Simulation summary

Li9PN2 (space group R-3m) by PET-OMAD-S+D3(BJ) (machine-learned potential) -> formation energy -0.47 eV per atom
monoclinic Ga<sub>5</sub>P<sub>4</sub>As (space group Cm) by SevenNet-l3i5 (machine-learned potential) -> formation energy -0.40 eV per atom
monoclinic indium scandium gallium nitride InScGaN<sub>3</sub> (space group Cm) by DFT-PBE (remark: doubtful: it includes the strain energy of another functional's geometry) -> formation energy -0.58 eV per atom
Cs2ZrPAs (space group Immm) by r2SCAN+SOC (remark: doubtful: it includes the strain energy of another functional's geometry) -> formation energy -0.38 eV per atom
BiSb5Se3Te6 (space group Cm) by r2SCAN+rVV10 -> formation energy -0.22 eV per atom
rhombohedral Mg-Cu-Ag compound Mg<sub>2</sub>Cu<sub>3</sub>Ag (space group R-3m) by PET-OMat-S (machine-learned potential) -> formation energy -0.11 eV per atom
trigonal calcium zinc antimonide CaZn<sub>2</sub>Sb<sub>2</sub> (space group P-3m1) by DFT-r2SCAN (remark: doubtful: it includes the strain energy of another functional's geometry) -> formation energy -0.56 eV per atom
monoclinic Sn<sub>2</sub>Ge<sub>3</sub>S<sub>2</sub>Te<sub>3</sub> (space group Cm) by DFT-PBEsol -> formation energy -0.24 eV per atom
Mg3Cd2Be3S8 (space group Cmm2) by DFT-PBEsol -> formation energy -1.03 eV per atom
CsKS3 (space group Cmc21) by PBEsol+D3 -> formation energy -1.19 eV per atom
monoclinic zirconium tin sulfide ZrSnS<sub>4</sub> (space group P2/m) by DFT-r2SCAN (remark: doubtful: it includes the strain energy of another functional's geometry) -> formation energy -1.08 eV per atom
cubic perovskite CsPbBr<sub>3</sub> by DFT-PBEsol -> formation energy -1.40 eV per atom
orthorhombic In<sub>4</sub>PSb<sub>3</sub> (space group Pmm2) by PET-OMat-S (machine-learned potential) -> formation energy -0.12 eV per atom
trigonal Hf<sub>3</sub>S<sub>3</sub>Te<sub>2</sub>Se (space group P31m), 2D sheet, layer count 1 by DFT-PBE (remark: doubtful: it includes the strain energy of another functional's geometry) -> formation energy -1.28 eV per atom
BaSrTi2O6 (space group Fm-3m) by DFT (LDA) (remark: doubtful: it includes the strain energy of another functional's geometry) -> formation energy -3.55 eV per atom
ferroelectric LiTaO3 (space group R3c) by DFT-r2SCAN (remark: doubtful: it includes the strain energy of another functional's geometry) -> formation energy -2.98 eV per atom [experiment: formation enthalpy = -1419.2 kJ/mol (hexagonal, 298 K)]